Simulation summary

crystal; symmetry; system; method; remark; result
zinc-blende InP; F-43m; Mg on In's site next to interstitial H, charge 0, C3v symmetry, local vibrational mode: the 2nd highest of 8, shared by the defect's H and Mg, 2-fold degenerate; r2SCAN; the cell may be too small; "harmonic wavenumber 420 1/cm; harmonic wavenumber for a supercell of 64 lattice sites with single-k-point sampling 440 1/cm; harmonic LVM frequency ω after D-for-H substitution at the defect 409 1/cm; harmonic frequency with ²⁶Mg replacing ²⁴Mg at the defect's Mg site 415 1/cm"
pristine Ru(0001) slab; -; "band of the C-C stretch of CH2 bonded to C and two Ru (mixed with the scissor of CH2 bonded to C and two Ru; one mode per cell) at the reacting site after the step Et* → CH2=CH2* + H* (earlier: Et is adsorbed alone), 1.0 nm² supercell"; rev-vdW-DF2; "such values missed their lab check in r2SCAN+rVV10; the product may have lower forms"; harmonic wavenumber 1065 1/cm
amorphous SiO2 surface model (OH coverage = 4.1 nm⁻²); -; gain peak (mostly the Si-O stretch of O bonded to Hf and Si) in the infrared difference spectrum (after less before, reacting groups only, field normal to the surface, 20 cm-1 line width) of the step (O)2Hf(NEtMe)2* + H2O → (O)2Hf(NEtMe)(OH)* + HNEtMe (earlier: Hf(NEtMe)4 binds at O-H and loses NEtMe as HNEtMe, then the grafted group loses NEtMe as HNEtMe to another O-H), 1.5 nm² supercell; r2SCAN+rVV10; "such values missed their lab check in r2SCAN+rVV10; one small patch, and a learned potential made the glass; the product may have lower forms"; harmonic wavenumber 1070 1/cm
pristine Mo(110) slab; -; "band of the torsion of CH3 bonded to three Mo (mixed with the rock of CH3 bonded to three Mo; one mode per cell) at the reacting site after the step AlMe3 → AlMe2* + Me*, 1.1 nm² supercell"; PBEsol; "such values missed their lab check in r2SCAN+rVV10; the product may have lower forms"; harmonic wavenumber 479 1/cm
otherwise H-saturated Si(110) surface; -; "band of the twist of SiH2 bonded to C and Ge (mixed with the rock of CH3 bonded to Si; one mode per cell) at the reacting site after the step SiH3CH3(g) → SiH2CH3* + H* (at two bonded surface atoms (bare Ge and bare Ge)), 1.3 nm² supercell"; PBEsol; the product may have lower forms; harmonic wavenumber 574 1/cm
GaAs(110), with one OH on each top Ga and one H on each top As; -; "band of the torsion of OH bonded to Ga (the 2nd highest in wavenumber of 3 such; one mode per cell) at the reacting site after the step O-H* + MoO2Cl2 → O-MoO2Cl* + HCl, 1.4 nm² cell"; rev-vdW-DF2; the product may have lower forms; harmonic wavenumber 374 1/cm
cubic Sc2O3; -; nitrogen–aluminum defect pair (N_O–Al_Sc), charge +4, C1 symmetry, local vibrational mode: the 2nd highest of 6 found about its light atoms, an asymmetric O-N-O stretch; HSE06 at r2SCAN's lattice; its lab check passed, but had no case like this; harmonic wavenumber 1176 1/cm
pristine Ta(110) slab; -; "band of the bend of CH bonded to two C and Ta (the lower in wavenumber of 2 such; one mode per cell) at the reacting site after the step RuCp2 → Ru(C5H5)* + C5H5*, 1.2 nm² supercell"; PBEsol; "such values missed their lab check in r2SCAN+rVV10; the product may have lower forms"; harmonic wavenumber 582 1/cm
4H-SiC; P63mc; B on Si's site next to Mg on Si's site, 4H polytype, charge 0, C1 symmetry, local vibrational mode: the highest of 3, mostly of atoms other than the defect's B, in a phonon gap; PBEsol at r2SCAN's lattice; "its lab check passed, but had no case like this; the ground state's spin is unsure"; harmonic wavenumber 703 1/cm
HfZrO4; Pc; hydrogen–titanium defect pair (H_i–Ti_Hf), polar orthorhombic phase, Hf and Zr in alternate (001) planes, charge 0, C1 symmetry, local vibrational mode: the 3rd highest of 3, a bend or wag of H across its bond to O; RPBE at r2SCAN's lattice; may lie within the host's longitudinal optical band; harmonic wavenumber 787 1/cm
c-BN; -; hydrogen–beryllium defect pair (H_i–Be_B), charge 0, Cs symmetry, local vibrational mode: the highest of 2, mainly a stretch of N-H; RPBE at r2SCAN's lattice; rough, as the stretch pulls hard on its neighbours; harmonic wavenumber 3068 1/cm
Ir(111) with fcc-site O at one-quarter-monolayer coverage in a (2×2) arrangement; -; "band of the bend of CH bonded to two C and Pt (mixed with the rock of CH3 bonded to Pt; the 6th highest in wavenumber of 6 such; 3 modes per cell) at the reacting site after the step Pt(MeCp)Me3 → C9H15Pt* + H* (Pt(MeCp)Me3 dissociates at a C-H bond of the ring's methyl), 1.0 nm² supercell"; r2SCAN+rVV10; "such values missed their lab check in r2SCAN+rVV10; the product may have lower forms"; intensity-weighted harmonic frequency ΣI_iω_i/ΣI_i 837 1/cm
aminated monoclinic-phase HfO2(001) surface with 3.8 nm⁻² bridging NH2 plus 3.8 nm⁻² bridging OH; -; "band of the wag of NH2 bonded to two Hf (mixed with the Mo-O stretch of O bonded to Hf and Mo; one mode per cell) at the reacting site after the step N-H* + MoO2Cl2 → N-MoO2Cl* + HCl, 1.1 nm² supercell"; rev-vdW-DF2; "such values missed their lab check in r2SCAN+rVV10; the product may have lower forms"; harmonic wavenumber 763 1/cm
2H-WS2; -; carbon-on-sulfur substitution, 2H polytype, at the measured lattice, charge -2, C3v symmetry, local vibrational mode: the 3rd highest of 3, mostly of atoms other than the defect's C, in a phonon gap; r2SCAN; its lab check passed, but had no case like this; harmonic wavenumber 195 1/cm
β-Si3N4(0001) with 6.0 NH2 and 6.0 NH per nm²; -; band of the antisymmetric N-H stretch of NH2 bonded to Si (one mode per cell) at the reacting site before the step N-H* + N-HfCl3* → (N)2HfCl2* + HCl (earlier: HfCl4 binds at N-H and loses Cl as HCl), 1.5 nm² cell; rev-vdW-DF2; such values missed their lab check in r2SCAN+rVV10; harmonic wavenumber 3526 1/cm
rutile GeO2; P42/mnm; Si on Ge's site next to a vacancy of O, charge +2, C2v symmetry, local vibrational mode: the only one, mainly a stretch of O-Si; RPBE at r2SCAN's lattice; its lab check passed, but had no case like this; harmonic wavenumber 936 1/cm
wurtzite GaN; P63mc; P on N's site next to interstitial N, charge +1, C1 symmetry, local vibrational mode: the highest of 6 found about its light atoms; PBEsol at r2SCAN's lattice; -; harmonic wavenumber 766 1/cm
rhombohedral LaAlO3; -; hydrogen–calcium defect pair (H_i–Ca_La), charge 0, C1 symmetry, local vibrational mode: the highest of 3, mainly a stretch of O-H; RPBE at r2SCAN's lattice; rough, as the stretch pulls hard on its neighbours; harmonic wavenumber 3174 1/cm
pristine hexagonal La2O3(0001); -; "band of the La-O stretch of O bonded to La and Mo (mixed with the antisymmetric La-O stretch of O bonded to three La and Mo; the lower in wavenumber of 2 such; 2 modes per cell) at the reacting site after the step MoO2Cl2 → MoO2Cl* + Cl*, 1.2 nm² supercell"; r2SCAN+rVV10; "such values missed their lab check in r2SCAN+rVV10; the product may have lower forms"; intensity-weighted harmonic frequency ΣI_iω_i/ΣI_i 323 1/cm
(0001)-oriented α-Al2O3 with a hydroxylated surface (15.3 bridging OH sites/nm²); -; "band of the skeletal bend at C bonded to O and Ru (mixed with the skeletal bend at C bonded to three C and Ru; skeletal bend at Ru bonded to six C and O; the 3rd highest in wavenumber of 3 such; one mode per cell) at the reacting site after the step Ru(dmbd)(CO)3 → Ru(dmbd)(CO)2* + CO (dmbd = 2,3-dimethylbutadiene), 1.4 nm² supercell"; r2SCAN+rVV10; "such values missed their lab check in r2SCAN+rVV10; the product may have lower forms; less sure, as it couples to atoms that were held"; harmonic wavenumber 433 1/cm
diamond-cubic Ge; Fd-3m; Ga on Ge's site next to N on Ge's site, at the measured lattice, charge 0, C3v symmetry, local vibrational mode: the 2nd highest of 2; r2SCAN; -; "harmonic wavenumber 397 1/cm; harmonic wavenumber for a supercell of 64 lattice sites with single-k-point sampling 402 1/cm; localised-mode wavenumber in the harmonic approximation for ¹⁵N rather than ¹⁴N on the defect's N site 385 1/cm"
hydroxylated bixbyite Y2O3(111) surface with 3.1 bridging OH/nm²; -; band of the antisymmetric C-H stretch of CH3 bonded to Si (6 modes per cell) at the reacting site after the step O-H* + SiMe3(NMe2) → O-SiMe3* + HNMe2, 1.9 nm² supercell; PBEsol; "such values missed their lab check in r2SCAN+rVV10; the product may have lower forms"; intensity-weighted harmonic frequency ΣI_iω_i/ΣI_i 3008 1/cm
ZnO; -; zinc–nitrogen defect pair (Zn_i–N_O), charge +1, C1 symmetry, further mode above the host's phonon bands: the 2nd highest of 2, largest on an O with 4 Zn as neighbours; r2SCAN; -; harmonic wavenumber 618 1/cm